Computed values

MgSc4AgZn2 (#166) by MACE-MPA-0 (machine-learned potential) -> lowest zone-centre optic mode frequency (negative when imaginary) 60.09 cm-1
Ni5Al (P-62m), (10-10) surface, 14.9 Å film by DFT (PBEsol) -> surface energy σ 2.80 J/m^2
ScHfAg (Pnma), (110) surface, 8.5 Å film by PET-OMAD-S (machine-learned potential) -> surface energy σ 1.71 J/m^2
Nb7Mo (100) (#139), 6.9 Å thick layer by HSE06 hybrid DFT -> calculated energy band gap 0.00 eV